* Hf₂NiSi₂ (space group Immm): GGA-PBEsol lowest optical phonon at the zone centre (negative if imaginary) 127.7 cm⁻¹
* ordered Cd₀.₂₅Zn₀.₇₅Te (space group P4̄m2): r²SCAN lowest optical phonon at the zone centre (negative if imaginary) 38.01 cm⁻¹
* N₃Cl (space group Cmc2₁), at 4 GPa: PET-OMAD-S+D3(BJ) (machine-learned potential) lowest optical phonon at the zone centre (negative if imaginary) 96.19 cm⁻¹
* KCuO (space group I4/mmm): GGA-PBEsol lowest optical phonon at the zone centre (negative if imaginary) 59.12 cm⁻¹, mean lattice thermal conductivity at 300 K 2.397 W/(m K), lattice thermal conductivity across the c axis at 300 K 2.362 W/(m K), lattice thermal conductivity along the c axis at 300 K 2.467 W/(m K), mean lattice thermal conductivity at 300 K with a single isotope of each element 2.408 W/(m K)